{"formula": "La6SiP2Te3", "sg": "C2/m, #12", "xc": "r2SCAN+rVV10", "reflectance trough wavelength [nm]": 670, "minimum reflectance of the dip [%]": 23}
{"formula": "Sc3ZrO", "sg": "P4/mmm", "xc": "DFT-r2SCAN", "reflectance trough wavelength [nm]": 510, "minimum reflectance of the dip [%]": 42}